At the r²SCAN level, the H_i–Va_Cd complex in CdTe (charge +1, atom: Te with 3 Cd at 2.77 to 2.80 Å, 2.6 Å from the defect) shows a Bader charge of Te (ground state) of -0.55 e and a change in the Bader charge of Te (from the perfect crystal) of 0.05 e.

At the LAK on r²SCAN geometries level, an O atom (bonded to 4 In at 2.10 to 2.46 Å) in amorphous In-Ga mixed oxide with a molar In-to-Ga ratio of 3:1 (melt-quench model no. 5, without defects) (remark: such values missed their lab check; a learned potential made the glass) shows a quadrupole coupling C_Q of ¹⁷O of -1.98 MHz.